crystal, case, functional, remark, result
splitting of surface-bound HI into adsorbed hydrogen and iodine atoms on Mo(110), -, harmonic transition-state theory on rev-vdW-DF2, this method missed its lab check on barriers; the saddle is mainly another motion than the bond's breaking, "log10(kf/s⁻¹) at 200 °C 12.3; log10(kf/s⁻¹) at 300 °C 12.4; log10(kf/s⁻¹) at 400 °C 12.4; log10 kb (s⁻¹ per site, unit coverages) at 300 °C -8.4; log10 of the reaction probability per incident gas molecule at 300 °C 0.0"
the reaction SiH2OC(CH3)(CHC(CH3)(O))* → acac* + SiH2* on Ru(10-15), acac: acetylacetonate, harmonic transition-state theory on rev-vdW-DF2, "this method missed its lab check on barriers; only an estimate, as no saddle converged", "log10(kf/s⁻¹) at 200 °C 9.7; log10(kf/s⁻¹) at 300 °C 10.4; log10(kf/s⁻¹) at 400 °C 10.8; log10 kb (s⁻¹ per site, unit coverages) at 300 °C 8.7"
acac-release step SiHOC(CH3)(CHC(CH3)(O))* ⟶ acac* + SiH* at the Ir(111) surface, acac: acetylacetonate, harmonic transition-state theory on r2SCAN+rVV10//rev-vdW-DF2, the same calculation in rev-vdW-DF2 missed its lab check on barriers, "log10(kf/s⁻¹) at 200 °C 5.7; log10(kf/s⁻¹) at 300 °C 7.0; log10(kf/s⁻¹) at 400 °C 7.8; log10 kb (s⁻¹ per site, unit coverages) at 300 °C 8.7"
CH3C(ads) → CH2C(ads) + H(ads) on CoSi(100) with mixed Co/Si termination, -, harmonic transition-state theory on r2SCAN+rVV10//rev-vdW-DF2, the same calculation in rev-vdW-DF2 missed its lab check on barriers; the slab's lower magnetic state isn't used, "log10(kf/s⁻¹) at 200 °C 6.3; log10(kf/s⁻¹) at 300 °C 7.4; log10(kf/s⁻¹) at 400 °C 8.1; log10 kb (s⁻¹ per site, unit coverages) at 300 °C 10.5"
reaction Al(N(CH3)3)* → Al* + N(CH3)3* on Al-terminated θ-CuAl2(001), -, harmonic transition-state theory on rev-vdW-DF2, this method missed its lab check on barriers, "log10(kf/s⁻¹) at 200 °C 9.2; log10(kf/s⁻¹) at 300 °C 9.9; log10(kf/s⁻¹) at 400 °C 10.4; log10 kb (s⁻¹ per site, unit coverages) at 300 °C 8.7"
CH3N(CH3)CCH2(ads) → CH3N(CH3)CCH(ads) + H(ads) on NiAl(110) with mixed Al/Ni termination, -, harmonic transition-state theory on rev-vdW-DF2, this method missed its lab check on barriers, "log10(kf/s⁻¹) at 200 °C 7.2; log10(kf/s⁻¹) at 300 °C 8.5; log10(kf/s⁻¹) at 400 °C 9.4; log10 kb (s⁻¹ per site, unit coverages) at 300 °C 6.9"
reaction NiCp2* → Ni(cyclo[CCHCHCHCH])(Cp)* + H* on Ni/Si-terminated NiSi(111) precovered with 2.6 H per nm², surface cell area 1.54 nm², harmonic transition-state theory on RPBE//rev-vdW-DF2, "may be too fast, as any rise to the separated fragments isn't counted", log10(kf/s⁻¹) at 200 °C 4.4; log10(kf/s⁻¹) at 300 °C 6.1; log10(kf/s⁻¹) at 400 °C 7.3
the reaction CH3CH2OH* + Cl* → CH3CH2O* + HCl* on W(110), -, harmonic transition-state theory on r2SCAN+rVV10//rev-vdW-DF2, "the same calculation in rev-vdW-DF2 missed its lab check on barriers; a lower path, on which other bonds change too, may exist", "lg(kf/s⁻¹) at 200 °C, site-normalised, unit coverages -1.4; lg(kf/s⁻¹) at 300 °C, site-normalised, unit coverages 1.3; lg(kf/s⁻¹) at 400 °C, site-normalised, unit coverages 3.2; log10 kb (s⁻¹ per site, unit coverages) at 300 °C 7.7"
formation of SiI3* and Me-amd* from SiI3N(C(CH3)(NCH3))(CH3)* on the Ni-terminated (100) facet of δ-Ni2Si (indexed with b < a < c), "Me-amd: N,N'-dimethylacetamidinate", harmonic transition-state theory on optB88-vdW//rev-vdW-DF2, "the same calculation in rev-vdW-DF2 missed its lab check on barriers; a lower, chelated state may have been missed; the path may rise further; only an estimate, as no saddle converged; further bonds break past the saddle", log10(kf/s⁻¹) at 200 °C 11.3; log10(kf/s⁻¹) at 300 °C 11.5; log10(kf/s⁻¹) at 400 °C 11.7
reaction Al(N(CH3)2)3* + ScCp2Cl* → Al(N(CH3)2)3Cl* + ScCp2* on Al/Sc-terminated Al3Sc(111), -, harmonic transition-state theory on rev-vdW-DF2, this method missed its lab check on barriers, "lg(kf/s⁻¹) at 200 °C, site-normalised, unit coverages -2.0; lg(kf/s⁻¹) at 300 °C, site-normalised, unit coverages 0.2; lg(kf/s⁻¹) at 400 °C, site-normalised, unit coverages 1.8; log10 kb (s⁻¹ per site, unit coverages) at 300 °C 3.2"
surface reaction SiH3N(CH3)2(a) → SiH2N(CH3)2(a) + H(a) on the Si termination of TiSi(210) (unit cell axes b < c < a), -, harmonic transition-state theory on optB88-vdW//rev-vdW-DF2, the same calculation in rev-vdW-DF2 missed its lab check on barriers, "log10(kf/s⁻¹) at 200 °C 12.9; log10(kf/s⁻¹) at 300 °C 13.0; log10(kf/s⁻¹) at 400 °C 13.1; log10 kb (s⁻¹ per site, unit coverages) at 300 °C 11.0; log10 of the reaction probability per incident gas molecule at 300 °C 0.0"
decomposition of adsorbed Rh(acac)3 to adsorbed Rh(acac)2 and adsorbed acetylacetonate on the rhodium (111) surface precovered with 5.1 hydrogen atoms per square nanometer, "1.57 nm² cell, acac: acetylacetonate", harmonic transition-state theory on optB88-vdW//rev-vdW-DF2, "the same calculation in rev-vdW-DF2 missed its lab check on clean surfaces' barriers; DFT didn't follow the whole path; may be too fast, as any rise to the separated fragments isn't counted", log10(kf/s⁻¹) at 200 °C 3.8; log10(kf/s⁻¹) at 300 °C 5.5; log10(kf/s⁻¹) at 400 °C 6.7
the reaction CH3NH* → CH2NH* + H* on Si-terminated PtSi(011) (axes b < a < c), -, harmonic transition-state theory on optB88-vdW//rev-vdW-DF2, the same calculation in rev-vdW-DF2 missed its lab check on barriers, "log10(kf/s⁻¹) at 200 °C 3.3; log10(kf/s⁻¹) at 300 °C 4.8; log10(kf/s⁻¹) at 400 °C 5.8; log10 kb (s⁻¹ per site, unit coverages) at 300 °C 5.8"
the reaction Al(CH3CH(CH2)CH3)2I* → Al(CH3CH(CH2)CH3)2* + I* on Al-terminated Al3Ti(110), -, harmonic transition-state theory on optB88-vdW//rev-vdW-DF2, "the same calculation in rev-vdW-DF2 missed its lab check on barriers; no saddle, as the path falls straight to the products; further bonds break past the saddle", "log10(kf/s⁻¹) at 200 °C 13.0; log10(kf/s⁻¹) at 300 °C 13.1; log10(kf/s⁻¹) at 400 °C 13.1; log10 kb (s⁻¹ per site, unit coverages) at 300 °C 10.6; log10 of the reaction probability per incident gas molecule at 300 °C 0.0"
hydrogen transfer from adsorbed C2H5 to the N-terminated ε-TaN(10-11) surface to form adsorbed C2H4, -, harmonic transition-state theory on optB88-vdW//rev-vdW-DF2, the same calculation in rev-vdW-DF2 missed its lab check on barriers, "log10(kf/s⁻¹) at 200 °C 10.2; log10(kf/s⁻¹) at 300 °C 10.7; log10(kf/s⁻¹) at 400 °C 11.1; log10 kb (s⁻¹ per site, unit coverages) at 300 °C 2.8"
dissociation of adsorbed CH2 into CH* and H* on Si-terminated NbSi2(10-12), -, harmonic transition-state theory on rev-vdW-DF2, this method missed its lab check on barriers, "log10(kf/s⁻¹) at 200 °C 8.4; log10(kf/s⁻¹) at 300 °C 9.2; log10(kf/s⁻¹) at 400 °C 9.8; log10 kb (s⁻¹ per site, unit coverages) at 300 °C 7.1"
the reaction SiCl3CH3* → CH3* + SiCl3* on Si-terminated TaSi2(10-12), -, harmonic transition-state theory on optB88-vdW//rev-vdW-DF2, the same calculation in rev-vdW-DF2 missed its lab check on barriers, "log10(kf/s⁻¹) at 200 °C -5.4; log10(kf/s⁻¹) at 300 °C -2.4; log10(kf/s⁻¹) at 400 °C -0.3; log10 kb (s⁻¹ per site, unit coverages) at 300 °C -5.0; log10 of the reaction probability per incident gas molecule at 300 °C -14.1"
the reaction ring-C6* → chain-C6* on Al-terminated Al3Ta(110), "chain-C6: a chain of bare carbon atoms, ring-C6: a ring of bare carbon atoms", harmonic transition-state theory on rev-vdW-DF2, this method missed its lab check on barriers; the surface itself rearranges, log10(kf/s⁻¹) at 200 °C 6.1; log10(kf/s⁻¹) at 300 °C 7.5; log10(kf/s⁻¹) at 400 °C 8.4; log₁₀ of the backward rate constant kb (s⁻¹) at 300 °C -1.4
the reaction SiH3Cl* → SiH3* + Cl* on Si-terminated MnP-type RhSi(011) (axes b < a < c), -, harmonic transition-state theory on rev-vdW-DF2, this method missed its lab check on barriers; the saddle is mainly another motion than the bond's breaking, "log10(kf/s⁻¹) at 200 °C 12.2; log10(kf/s⁻¹) at 300 °C 12.2; log10(kf/s⁻¹) at 400 °C 12.2; log10 kb (s⁻¹ per site, unit coverages) at 300 °C 2.7; log10 of the reaction probability per incident gas molecule at 300 °C 0.0"
surface decomposition of CH2NCH2* to CH2NCH* + H* on the Si termination of tetragonal-phase WSi2(112), -, harmonic transition-state theory on RPBE//rev-vdW-DF2, -, "log10(kf/s⁻¹) at 200 °C 0.9; log10(kf/s⁻¹) at 300 °C 3.0; log10(kf/s⁻¹) at 400 °C 4.5; log10 kb (s⁻¹ per site, unit coverages) at 300 °C 4.7"
reaction Ru(acac)2* → Ru(acac)* + acac* on Al-terminated RuAl(100), acac: acetylacetonate, harmonic transition-state theory on RPBE//rev-vdW-DF2, -, "log10(kf/s⁻¹) at 200 °C 6.4; log10(kf/s⁻¹) at 300 °C 7.7; log10(kf/s⁻¹) at 400 °C 8.5; log10 kb (s⁻¹ per site, unit coverages) at 300 °C 8.1"
"MoSi2(10-11) surface reaction MoOI* → MoO* + I* (hexagonal crystal structure, Si-terminated slab)", -, harmonic transition-state theory on rev-vdW-DF2, this method missed its lab check on barriers, log10(kf/s⁻¹) at 200 °C 3.5; log10(kf/s⁻¹) at 300 °C 5.0; log10(kf/s⁻¹) at 400 °C 6.1
the reaction CHNH2* → CHNH* + H* on Si-terminated C54-TiSi2(111), -, harmonic transition-state theory on r2SCAN+rVV10//rev-vdW-DF2, the same calculation in rev-vdW-DF2 missed its lab check on barriers, "log10(kf/s⁻¹) at 200 °C 2.9; log10(kf/s⁻¹) at 300 °C 4.6; log10(kf/s⁻¹) at 400 °C 5.9; log10 kb (s⁻¹ per site, unit coverages) at 300 °C -0.2"
C2H2* → 2 CH* on the Si-terminated IrSi(011) surface (b < a < c), -, harmonic transition-state theory on rev-vdW-DF2, this method missed its lab check on barriers; a much lower path may exist, "log10(kf/s⁻¹) at 200 °C -9.7; log10(kf/s⁻¹) at 300 °C -5.7; log10(kf/s⁻¹) at 400 °C -2.9; log10 kb (s⁻¹ per site, unit coverages) at 300 °C 5.9; log10 of the reaction probability per incident gas molecule at 300 °C -4.0"